Calculated properties

* TlRbSb [No. 12]: r²SCAN+rVV10 permittivity at 633 nm (ε1) 12, permittivity at 633 nm (ε2) 12
* Ga$_{2}$AuCa [No. 63]: r2SCAN (remark: metallic, and in good metals electrons carry most of the heat) bulk over shear modulus 1.67, longitudinal sound speed 4.14 km/s, transverse sound speed 2.39 km/s, mean sound speed 2.65 km/s, Debye temperature 293 K, minimum lattice thermal conductivity 0.68 W/(m K)